First-principles data

Q: What does HSE06 hybrid DFT give for Mg2SrCs2S4 (C2/m)?
A: The calculated energy gap is 3.7 eV.

Task: estimate the rev-vdW-DF2 result for Ti2HfNbRu4 (P4/mmm).
Answer: calculated energy gap 0.0 eV